LAK ΔSCF on r²SCAN geometries run on TiN(001)/amorphous HfO₂/TiN(001), Ti atom (bonded to 1 O at 2.05 Å and 5 N at 2.08 to 2.12 Å; bonded to the added O; 2.1 Å into the electrode from the electrode's outer plane) at O on N's site (in the electrode's outer plane) in a stack (remark: atoms' shifts narrowly missed their lab check; one small model of the interface; the stack has a lower, rebuilt form) finished: core-level Ti 2p3/2 binding energy (from the Fermi level, calibrated to one measured line) = 455.08 eV, core-level Ti 2p binding-energy shift (relative to the mean line inside the electrode without the defect) = 0.02 eV
RPBE ΔSCF on r²SCAN+rVV10 geometries run on bare TiN(100) surface, surface Ti atom (bonded to 5 N, and to O of the adsorbate; 0.2 Å above the adsorbate-free surface's top heavy atom) beside intact adsorbed butanal, coverage 0.86 per nm² (remark: its lab check passed, but had no case like this; its calibration, in a metal, may not carry over) finished: core-level Ti 2p3/2 binding energy (from the Fermi level, calibrated to one measured line) = 455.41 eV
RPBE ΔSCF on r²SCAN+rVV10 geometries run on bare C54-TiSi2(001), surface Ti atom (bonded to 6 Si, and to 5 C of the adsorbate; 0.5 Å above the adsorbate-free surface's top heavy atom) beside intact adsorbed Pt(MeCp)Me3, coverage 0.64 per nm² (remark: its lab check passed, but had no case like this; the thin slab distorts; the surface is metastable, as it has a lower form; partly dissociated, with a bond stretched by over 18%; its calibration, in a metal, may not carry over; at best metastable, as a reacted form is lower) finished: core-level Ti 2p3/2 binding energy (from the Fermi level, calibrated to one measured line) = 454.25 eV
HSE06 ΔSCF on r²SCAN+rVV10 geometries run on hydroxylated anatase TiO2(001), with 4.7 terminal OH per nm², Ti atom (in C9H21O3Ti; bonded to 3 O, and to 2 O of the surface) of the adsorbed product of the step O-H* + Ti(OiPr)4 → O-Ti(OiPr)3* + iPrOH, coverage 0.78 per nm² (remark: its lab check passed, but had no case like this; the real surface's full reconstruction is left out; its calibration, in a metal, may not carry over; the product may have lower forms; less sure for a transition metal in a compound) finished: core-level Ti 2p3/2 binding energy (from the vacuum level of the adsorbate-free surface, calibrated to one measured line) = 462.72 eV